Simulation summary

1. 4H-SiC in P63mc, vacancy on C's site, 4H polytype, quasi-cubic (k) C site, charge +2: r2SCAN + T-matrix (remark: not checked against measurements; the defect's scattering is probably a little low; a charged defect's resonance can depend on the cell's size; a lower structure may have been missed; this charge state may not be the stable one) lowest resonance frequency in phonon scattering from the phase shifts, including broad resonances 5.0 THz